First-principles data

formula	space group	case	functional	density of electronic states g(E) within roughly 0.4 eV on either side of the Fermi level [states/eV per atom]
tetragonal Hf$_5$Te$_4$	I4/m, no. 87	La$_{Hf}$ defect (13-fold site), 10% La doping	HSE12s	0.551